First-principles data

β-Si3N4(0001) with NH2 and NH coverages of 6.0 and 6.0 nm⁻², band of the Si-N stretch of NH2 bonded to Si (mixed with the motion of the slab's own bonds; 7 modes per cell) at the reacting site before the step N-H* + MoCl5 → N-MoCl4* + HCl, cell area 1.5 nm²; r2SCAN+rVV10; average interatomic distance in the bonds that stretch: 1.728 angstrom; longitudinal interatomic force constant (Cartesian IFC) of the bond: 20.2 eV/Å²
α-cristobalite SiO2(101) with 4.9 single silanols per nm², band of the Si-O stretch of OH bonded to Hf and Si (one mode per cell) at the reacting site before the step O-HfCl2(OH)* + H2O → O-HfCl(OH)2* + HCl (earlier: HfCl4 binds at O-H and loses Cl as HCl, then H2O replaces the grafted group's Cl with OH, releasing HCl), 1.6 nm² cell; rev-vdW-DF2; average interatomic distance in the bonds that stretch: 1.689 angstrom
otherwise H-terminated Si(001)-2×1, band of the symmetric Ge-H stretch of GeH3 bonded to Ge (one mode per cell) at the reacting site after the step Ge2H6(g) → GeH3* + GeH3* (at the two atoms of one dimer (bare Si and bare Ge)), cell area 2.4 nm²; PBEsol (remark: the product may have lower forms); average interatomic distance in the bonds that stretch: 1.537 angstrom
bare ruthenium (0001) substrate, band of the antisymmetric Mo-F stretch of F bonded to Mo and Ru (the higher in wavenumber of 2 such; one mode per cell) at the reacting site after the step MoF6 → MoF5* + F*, cell area 1.0 nm²; r2SCAN+rVV10 (remark: the product may have lower forms); average interatomic distance in the bonds that stretch: 2.002 angstrom; longitudinal interatomic force constant (Cartesian IFC) of the bond: 9.8 eV/Å²
hydroxylated (-111) face of monoclinic-phase HfO2 with singly coordinated OH at 2.3 nm⁻² and bridging OH at 2.3 nm⁻², band of the Si-O stretch of O bonded to three Hf and Si (mixed with the Hf-O stretch of O bonded to Hf and Si; one mode per cell) at the reacting site after the step O-H* + Si(nPr)Cl3 → O-Si(nPr)Cl2* + HCl, cell area 1.3 nm²; rev-vdW-DF2 (remark: the product may have lower forms); average interatomic distance in the bonds that stretch: 1.818 angstrom